Computed values

Q: What does r2SCAN give for a H interstitial in Si-I (in the q = +1 charge state) (remark: rough, as an atom is too loosely held to be harmonic)?
A: The on-site force constant of H (softest direction) is 0.3 eV/Å², the on-site force constant of H (intermediate direction) is 0.3 eV/Å² and the on-site force constant of H (stiffest direction) is 16.6 eV/Å².

Q: What does rev-vdW-DF2 give for adsorbed HI on Si-terminated CoSi2(111) carrying 7.2 pre-adsorbed I per nm² (cell cross-section 1.12 nm^2)?
A: The net Bader charge on the adsorbate is -0.07 e, the work function change on adsorption is 0.10 eV and the highest harmonic wavenumber of the adsorbate is 1804 cm-1.